| Compound | Symmetry | System | Method | Remark | Shear modulus (at small strain) [GPa] |
|---|---|---|---|---|---|
| tantalum silicide TaSi2 | P6222, #180 | C40 structure, in shear on (11-20) along [0001], other stresses relaxed | r2SCAN meta-GGA | - | 151 |
| vanadium aluminum carbide V2AlC | P63/mmc, #194 | MAX-phase structure, in shear on (0001) along [2-1-10], other stresses relaxed | r2SCAN meta-GGA | - | 160 |
| AlN | F-43m | in shear on (111) along [11-2], other stresses relaxed | r2SCAN meta-GGA | - | 93 |
| HfS2 | P-3m1 | 1T polytype, in shear on (0001) along [-1100], other stresses relaxed | r2SCAN+rVV10 | the indices depend on the axes' setting, which may be turned 180° about c from the usual one | 10.3 |
| Ge3N4 | P63/m | β-Si3N4-type structure, in shear on (0001) along [-12-10], other stresses relaxed | r2SCAN meta-GGA | - | 72 |